DFT results

Within PBEsol+D3(BJ), a free-standing 2D crystal of Ga₆Se₅S [Cm] (2-layer) (remark: doubtful) is found to have an ionization potential of 5.42 eV.